DFT results

[rev-vdW-DF2] Ru(cymene)(tmm) adsorbed on Ru(0001) precovered with 7.5 O per nm², 1.59 nm² cell, cymene: p-cymene, tmm: trimethylenemethane: shortest C-Ru distance (adsorbate C, surface Ru) = 2.22 Å, length of the longest Ru-C bond within the adsorbed species = 2.34 Å, longest C–C bond in the adsorbed species = 1.54 Å